First-principles data

PuFeCsS$_{3}$ (P2$_{1}$/m, No. 11) by r2SCAN+rVV10 => magnetization M 0.17 μB/atom
CrBaF$_{5}$ (C2/c, No. 15) by r2SCAN+U => magnetization M 0.00 μB/atom
PuLi$_{2}$F$_{8}$ (I4/mmm, No. 139) by r2SCAN+U => magnetization M 0.18 μB/atom
C$_{3}$H$_{10}$Mn$_{2}$N$_{2}$Se$_{2}$ (Cmc2$_{1}$, No. 36) by r2SCAN+rVV10 => magnetization M 0.00 μB/atom
NiCu$_{2}$Ba$_{2}$F$_{12}$ (P$\bar{1}$, No. 2) by r2SCAN+U => magnetization M 0.12 μB/atom
Li2CeUS4 (P2/m) by r²SCAN => magnetization M 0.50 μB/atom
FeMn$_{2}$Ta$_{3}$ (P4/mmm, No. 123) by r²SCAN => magnetization M 0.14 μB/atom
Ta$_{3}$PuCs$_{2}$O$_{12}$ (R$\bar{3}$m, No. 166) by r2SCAN+U => magnetization M 0.00 μB/atom
IrCoMnV (Pmmm, No. 47) by r²SCAN => magnetization M 1.46 μB/atom
VPb$_{2}$Br$_{6}$ (R$\bar{3}$, No. 148) by r2SCAN+U+rVV10 => magnetization M 0.00 μB/atom
Cr$_{4}$InNaS$_{8}$ (F$\bar{4}$3m, No. 216) by r²SCAN => magnetization M 0.86 μB/atom
AlPtMg$_{2}$Ba (P4/mmm, No. 123) by r²SCAN => magnetization M 0.18 μB/atom
IrRh$_{2}$Ni (C2/m, No. 12) by r²SCAN => magnetization M 0.00 μB/atom
Ir$_{2}$Co (Cm, No. 8) by r²SCAN => magnetization M 0.92 μB/atom
CrNiAl2 (P4/mmm) by r²SCAN => magnetization M 0.00 μB/atom
Ir$_{6}$Cr$_{5}$V (Immm, No. 71) by r²SCAN => magnetization M 0.00 μB/atom